First-principles data

We ran r2SCAN+rVV10//rev-vdW-DF2 on the reaction HCN* → CN* + H* on Ni/Si-terminated NiSi(010) (axes b < a < c) (remark: the same calculation in rev-vdW-DF2 missed its lab check; the surface itself rearranges) and found that its ETS − EIS, with the adsorbed reactant as initial state is 1.27 eV and its apparent activation barrier, referenced to the gas-phase reactant is -0.80 eV.

We ran r2SCAN+rVV10//rev-vdW-DF2 on the reaction Ru(dmbd)* → Ru* + dmbd* on Al-terminated RuAl(100) (dmbd: 2,3-dimethylbutadiene) (remark: the same calculation in rev-vdW-DF2 missed its lab check; DFT didn't follow the whole path) and found that its ETS − EIS, with the adsorbed reactant as initial state is 1.59 eV.

When the reaction NH3* → NH2* + H* on Ru(0001) precovered with 1.3 PhEt per nm² (1.59 nm² cell, PhEt: ethylbenzene) is calculated with optB88-vdW//rev-vdW-DF2 (remark: the same calculation in rev-vdW-DF2 missed its lab check on clean surfaces' barriers), the ETS − EIS, with the adsorbed reactant as initial state is 1.36 eV, the Ea,rev (from separately adsorbed products) is 1.49 eV and the apparent activation barrier, referenced to the gas-phase reactant is 0.39 eV.

We ran r2SCAN+rVV10//rev-vdW-DF2 on Ta–ligand bond scission (Ta((CH3)3CNH2)(NH)* → Ta(NH)* + (CH3)3CNH2*) on the N termination of ε-TaN(10-11) (remark: the same calculation in rev-vdW-DF2 missed its lab check; the barrier may be far too high, as the path may not begin at the reactant's lowest pose) and found that its ETS − EIS, with the adsorbed reactant as initial state is 1.54 eV.

When *NH3 → *NH2 + *H over Ir(111) is calculated with RPBE//rev-vdW-DF2, the ETS − EIS, with the adsorbed reactant as initial state is 1.38 eV and the apparent activation barrier, referenced to the gas-phase reactant is 0.64 eV.

We ran RPBE//rev-vdW-DF2 on the reaction Sc(CH3CH(CH2)CH3)Cp2* → ScCp2* + CH3CH(CH2)CH3* on Al/Sc-terminated Al3Sc(111) (remark: a pose with a barely broken bond is lower) and found that its ETS − EIS, with the adsorbed reactant as initial state is 0.16 eV.

When the reaction Al(CH3)(Cp)* → Al(Cp)* + CH3* on Al-terminated γ-TiAl(110) is calculated with rev-vdW-DF2 (remark: this method missed its lab check), the ETS − EIS, with the adsorbed reactant as initial state is 0.06 eV.

We ran r2SCAN+rVV10//rev-vdW-DF2 on the bond-breaking step that turns adsorbed Ti(NH)Cl into adsorbed TiNCl plus hydrogen adatom on N/Ti-terminated TiN(100) (remark: the same calculation in rev-vdW-DF2 missed its lab check; the barrier may be too low, as DFT didn't follow the whole path) and found that its ETS − EIS, with the adsorbed reactant as initial state is 0.95 eV.

When the reaction CH3CC* → CH2CC* + H* on Co/Si-terminated CoSi(100) is calculated with r2SCAN+rVV10//rev-vdW-DF2 (remark: the same calculation in rev-vdW-DF2 missed its lab check; the slab's lower magnetic state isn't used), the ETS − EIS, with the adsorbed reactant as initial state is 0.82 eV.

When the reaction MoH* → Mo* + H* on Si-terminated hexagonal MoSi2(10-11) is calculated with RPBE//rev-vdW-DF2 (remark: the barrier may be too low, as DFT didn't follow the whole path), the ETS − EIS, with the adsorbed reactant as initial state is 0.43 eV.

We ran optB88-vdW//rev-vdW-DF2 on the reaction Mo(N(CH3)2)4* → Mo(N(CH3)2)3* + N(CH3)2* on Mo(110) precovered with 9.1 NH per nm² (1.75 nm² surface supercell) (remark: the same calculation in rev-vdW-DF2 missed its lab check on clean surfaces' barriers; the layer rearranges into a higher form than its reference, and a lower one may exist; the barrier may be too high, as the path starts above the reactants' lowest state) and found that its ETS − EIS, with the adsorbed reactant as initial state is 0.67 eV.

We ran RPBE//rev-vdW-DF2 on the reaction Mo(NH3)Cl3* → Mo(NH2)Cl3* + H* on Mo/N-terminated β-Mo2N(001) and found that its ETS − EIS, with the adsorbed reactant as initial state is 1.07 eV.

We ran optB88-vdW//rev-vdW-DF2 on the reaction AlH(CH3)2F* → AlH(CH3)F* + CH3* on Al/Ir-terminated IrAl(110) (remark: the same calculation in rev-vdW-DF2 missed its lab check; a bond is so stretched that an adsorbate may be little more than its pieces) and found that its ETS − EIS, with the adsorbed reactant as initial state is 0.27 eV.

When the reaction SiCl3CH3* → SiCl2CH3* + Cl* on Si-terminated NbSi2(10-12) is calculated with rev-vdW-DF2 (remark: this method missed its lab check), the ETS − EIS, with the adsorbed reactant as initial state is 0.53 eV and the apparent activation barrier, referenced to the gas-phase reactant is 0.10 eV.

We ran r2SCAN+rVV10//rev-vdW-DF2 on HF_ads → F_ads + H_ads on RhAl(110), Al/Rh-terminated (remark: the same calculation in rev-vdW-DF2 missed its lab check) and found that its ETS − EIS, with the adsorbed reactant as initial state is 0.10 eV and its apparent activation barrier, referenced to the gas-phase reactant is -0.17 eV.

We ran optB88-vdW//rev-vdW-DF2 on formation of cyclo[CCH(O)CHCCHCH]* and H* from cyclo[CCHCH(O)CHCHCH]* on the W(110) facet (remark: the same calculation in rev-vdW-DF2 missed its lab check) and found that its ETS − EIS, with the adsorbed reactant as initial state is 1.21 eV.